{"compound": "reaction CCCHO* + O* → CCCO* + OH* on the Rh(211) surface", "method": "rev-vdW-DF2", "remark": "not checked against measurements", "ΔE_rxn (species adsorbed separately) [eV]": -0.52}
{"compound": "carbon-depositing step CCHCHCC* → CHCHCC* + C* on mixed aluminum/rhodium-terminated RhAl(110)", "method": "RPBE//rev-vdW-DF2", "remark": "not checked against measurements", "ΔE_rxn (species adsorbed separately) [eV]": 1.51}
{"compound": "reaction IrO(EtCp)* → Ir(EtCp)* + O* on Ir(111)", "method": "optB88-vdW//rev-vdW-DF2", "remark": "this method puts whole depositions too far uphill", "ΔE_rxn (species adsorbed separately) [eV]": -0.36}
{"compound": "the reaction Al(CH3CH(CH3)O)(CH3)* → Al(CH3CH(CH3)O)* + CH3* on Al-terminated Al3Ti(110)", "method": "rev-vdW-DF2", "remark": "this method puts whole depositions too far uphill", "ΔE_rxn (species adsorbed separately) [eV]": 1.01}
{"compound": "reaction N2H4* → 2 NH2* on Ru(0001) precovered with 1.9 (EtCp) per nm²", "system": "cell cross-section 1.59 nm^2", "method": "optB88-vdW//rev-vdW-DF2", "remark": "not checked against measurements", "ΔE_rxn (species adsorbed separately) [eV]": -1.86}
{"compound": "*Al(CH3)Cl → *Al(CH3) + *Cl over Cu(111)", "method": "optB88-vdW//rev-vdW-DF2", "remark": "this method puts whole depositions too far uphill", "ΔE_rxn (species adsorbed separately) [eV]": 0.27}
{"compound": "methylated a-SiO2 (SiOCH model) with 2.8 Si-CH3 and 1.4 OH per nm²", "system": "reaction O-H* + MoO2Cl2 → O-MoO2Cl* + HCl at a full inhibitor layer of butylphosphonic acid (bound by BuPO3H2 + OH* → PC4H10O3* + H2O; 0.7 per nm²), simulation cell cross-section 1.45 nm²", "method": "r²SCAN+rVV10", "remark": "not checked against measurements; one patch of a glass that a learned potential made; the slab may have a lower form", "reaction energy from the separated reactants to the adsorbed products [eV]": 0.26}
{"compound": "reaction Al(C2H5)(Cp)* → Al(Cp)* + C2H5* on Al/Sc-terminated Al3Sc(111)", "method": "r²SCAN+rVV10//rev-vdW-DF2", "remark": "this method puts whole depositions too far uphill", "ΔE_rxn (species adsorbed separately) [eV]": -0.28}
{"compound": "the reaction CCCCC* → CCC* + C2* on Al-terminated θ-CuAl2(001)", "method": "RPBE//rev-vdW-DF2", "remark": "not checked against measurements; the surface itself rearranges", "ΔE_rxn (species adsorbed separately) [eV]": 0.56}
{"compound": "AlH(CH3)2F* + TiF3* ⟶ Ti(CH3)F3* + AlH(CH3)F* step at the Al-terminated γ-TiAl (110) slab", "method": "optB88-vdW//rev-vdW-DF2", "remark": "this method puts whole depositions too far uphill", "ΔE_rxn (species adsorbed separately) [eV]": -0.54}
{"compound": "reaction Co(Cp)* + H* → Co* + CpH* on Al/Co-terminated CoAl(110)", "method": "RPBE//rev-vdW-DF2", "remark": "this method puts whole depositions too far uphill; may include the slab's own magnetism; the program warned about an electronic state", "ΔE_rxn (species adsorbed separately) [eV]": 1.11}
{"compound": "reaction CoCl2* + Al* → AlCl* + CoCl* on the Co(0001) surface", "method": "RPBE//rev-vdW-DF2", "remark": "this method puts whole depositions too far uphill", "ΔE_rxn (species adsorbed separately) [eV]": -1.12}
{"compound": "CH2CHCH2* → CH2CHCH* + H* on the Si-terminated CoSi2(111) surface", "method": "rev-vdW-DF2", "remark": "not checked against measurements", "ΔE_rxn (species adsorbed separately) [eV]": -0.05}
{"compound": "Mo(110) with a terrace Cl coverage of 3.6 nm⁻²", "system": "etch step *MoO2 + *Cl → MoO2Cl(g) (the Mo is an adatom, and takes Cl from the terrace), 1.12 nm^2 surface supercell", "method": "RPBE//r²SCAN+rVV10", "remark": "not checked against measurements", "ΔE_rxn before desorption of the products [eV]": 0.05, "ΔE_reaction (product adsorbed, most stable form found) [eV]": 0.02}
{"compound": "reaction Ti(N(CH3)2)2(NH2)Cl* → Ti(N(CH3)2)2(NH)Cl* + H* on N/Ti-terminated TiN(100)", "method": "rev-vdW-DF2", "remark": "this method puts whole depositions too far uphill", "ΔE_rxn (species adsorbed separately) [eV]": 0.47}
{"compound": "SiClF2* → SiClF* + F* on the Si-terminated NiSi2(111) surface", "method": "r²SCAN+rVV10//rev-vdW-DF2", "remark": "not checked against measurements", "ΔE_rxn (species adsorbed separately) [eV]": 0.37}
{"compound": "the reaction cyclo[CH(SiCl2)CHCHCHCH]* → cyclo[CH(SiCl)CHCHCHCH]* + Cl* on Sc/Si-terminated ScSi(010) (axes c < a < b)", "method": "RPBE//rev-vdW-DF2", "remark": "not checked against measurements; the program warned about an electronic state", "ΔE_rxn (species adsorbed separately) [eV]": 0.29}
{"compound": "a-Al2O3 with a surface OH coverage of 7.2 per nm²", "system": "reaction MoCl5 → MoCl4* + Cl* at a full inhibitor layer of HCOOH (bound by HCOOH + OH* → CHO2* + H2O; 4.5 per nm²), less one molecule per cell,, simulation cell cross-section 1.11 nm²", "method": "HSE06-D3(BJ)//r²SCAN+rVV10", "remark": "not checked against measurements; one patch of a glass that a learned potential made; the slab has a lower form", "reaction energy from the separated reactants to the adsorbed products [eV]": 0.25}
{"compound": "the reaction Al(dmap)(CH3)* → Al(CH3)* + dmap* on Al/Ni-terminated NiAl(110)", "system": "dmap: 1-dimethylamino-2-propoxide", "method": "RPBE//rev-vdW-DF2", "remark": "this method puts whole depositions too far uphill", "ΔE_rxn (species adsorbed separately) [eV]": 0.86}
{"compound": "NH2* → NH* + H* on the Al-terminated RuAl(100) surface", "method": "rev-vdW-DF2", "remark": "not checked against measurements", "ΔE_rxn (species adsorbed separately) [eV]": 0.66}
{"compound": "a-Si3N4 slab terminated by NH2 (4.3 nm⁻²) and NH (4.3 nm⁻²)", "system": "reaction N-H* + Hf(MeCp)2Me2 → N-Hf(MeCp)2Me* + CH4 (Hf(MeCp)2Me2 = dimethylbis(methylcyclopentadienyl)hafnium) at a full inhibitor layer of acetylacetone (enol) (bound by Hacac + NH2* → C5H7O2* + NH3; 3.4 per nm²), less one molecule per cell,, simulation cell cross-section 1.16 nm²", "method": "rev-vdW-DF2//r²SCAN+rVV10", "remark": "not checked against measurements; a spectator ligand has slipped on or left its metal; its edge-sharing tetrahedra may be unusually reactive; one patch of a glass that a learned potential made; the slab has a lower form", "reaction energy from the separated reactants to the adsorbed products [eV]": 1.26}
{"compound": "I loss from SiH2I2* to give SiH2I* and I* on the Si-terminated (10-11) facet of hexagonal-phase MoSi2", "method": "optB88-vdW//rev-vdW-DF2", "remark": "not checked against measurements; the surface itself rearranges", "ΔE_rxn (species adsorbed separately) [eV]": -1.16}
{"compound": "the reaction CH3CH2CH* → CH3CH2C* + H* on Co/Si-terminated CoSi(100)", "method": "rev-vdW-DF2", "remark": "not checked against measurements", "ΔE_rxn (species adsorbed separately) [eV]": 0.22}
{"compound": "the reaction Ti(N(CH3)2)2(Cp)* → Ti(N(CH3)2)2* + (Cp)* on Si-terminated C49-TiSi2(021) (axes a < c < b)", "method": "optB88-vdW//rev-vdW-DF2", "remark": "this method puts whole depositions too far uphill", "ΔE_rxn (species adsorbed separately) [eV]": 0.29}